C$_{13}$H$_{13}$BrO$_{4}$S (P$\bar{1}$, no. 2) was studied in r²SCAN+rVV10, where its NN C–H separation equals 1.08 angstrom, its NN C–O separation equals 1.21 angstrom, its NN C–C separation equals 1.36 angstrom, its NN O–S separation equals 1.51 angstrom and its NN C–Br separation equals 1.91 angstrom.

C$_{15}$H$_{14}$N$_{2}$ (Fdd2, no. 43) was studied in r²SCAN+rVV10, where its m*$_{h}$,∥c equals 4.2 m₀, its hole effective mass along the b axis equals 11 m₀ and its hole effective mass along [100] equals 11 m₀.

Within r²SCAN+U+rVV10, Cs$_{2}$CuMnCl$_{6}$ (cesium copper manganese chloride) (P4/nmm, no. 129) is found to have a NN Cu–Cl separation of 2.32 angstrom, a NN Mn–Cl separation of 2.38 angstrom and a NN Cs–Cl separation of 3.49 angstrom.

BN (Fmm2, no. 42) was studied in r²SCAN + SOC, where its valence-band spin splitting Δ$_{v}$ equals 0.00 meV and its spin splitting of the conduction band equals 0.00 meV.